Computed values

Calculations on NaCaBO3 in Pc with r²SCAN, static, by perturbation theory yield a zero-frequency NLO coefficient d for co-polarized fields, maximized over direction of 0.79 pm/V and a d_powder(ω = 0) of 0.36 pm/V.
Calculations on InAl2N3 in Cmc21 with r²SCAN, static, by perturbation theory yield a zero-frequency NLO coefficient d for co-polarized fields, maximized over direction of 2.74 pm/V and a d_powder(ω = 0) of 1.56 pm/V.